DFT results

HfZr2Nb2N5 in R3m, at 4 GPa
functional: r2SCAN meta-GGA
DOS within ~0.2 eV of EF: 0.335 states/eV per atom

cubic Cr3Ir in Pm-3n
functional: DFT (PBEsol)
DOS within ~0.2 eV of EF: 1.480 states/eV per atom

tetragonal CuNiTiW in P4mm
functional: LAK
DOS within ~0.2 eV of EF: 0.536 states/eV per atom
mean Fermi speed: 3.102 10⁵ m/s

Pd
functional: DFT-LDA
DOS within ~0.2 eV of EF: 2.242 states/eV per atom
mean Fermi speed: 2.820 10⁵ m/s

VReS4 in P-6m2, at 6 GPa
functional: r2SCAN+rVV10
DOS within ~0.2 eV of EF: 0.846 states/eV per atom

Pt2GeSi in Pmn21
functional: r2SCAN meta-GGA
DOS within ~0.2 eV of EF: 0.229 states/eV per atom

trigonal MoN2Zr in P-3m1, ε_biax = -4.5% in the (0001) plane, all other strains zero
functional: DFT (PBEsol)
DOS within ~0.2 eV of EF: 0.263 states/eV per atom

CdMoO6W, 2D sheet
functional: DFT-LDA
DOS within ~0.2 eV of EF: 0.417 states/eV per atom

cubic InSb in Pm-3m, lattice fixed to that of RhIn
functional: DFT (PBE)
DOS within ~0.2 eV of EF: 0.402 states/eV per atom
mean Fermi speed: 16.25 10⁵ m/s
VRH-averaged elastic modulus E: 139.4 GPa
C11: 349.8 GPa
C12: 328.2 GPa
C44: 115.9 GPa
expt.: unstrained InSb (zincblende, F-43m): Young's modulus = 61.9 GPa (isotropic polycrystal average)

CrB-type SiZr, under biaxial strain of -2.25% in the (010) plane
functional: DFT-LDA
DOS within ~0.2 eV of EF: 0.258 states/eV per atom
strain energy per atom: 20.51 meV atom⁻¹
half-trace of the in-plane stress tensor (compression negative): -9.122 GPa

tetragonal ScVZn2 in P4/mmm, shear strain of +2.4% between the [100] and [001] directions
functional: DFT (PBEsol)
DOS within ~0.2 eV of EF: 0.862 states/eV per atom
mean Fermi speed: 2.025 10⁵ m/s
spin polarization near EF: -15.04 %
maximum spin magnetic moment on a single atom: 1.346 Bohr magnetons
strain energy per atom: 2.394 meV atom⁻¹
σ_shear: 2.028 GPa

Hg2SSe in R-3m
functional: DFT-LDA
DOS within ~0.2 eV of EF: 0.435 states/eV per atom
mean Fermi speed: 6.600 10⁵ m/s
VRH shear modulus G: 26.45 GPa
VRH-averaged elastic modulus E: 71.77 GPa
C11: 116.9 GPa
C12: 64.79 GPa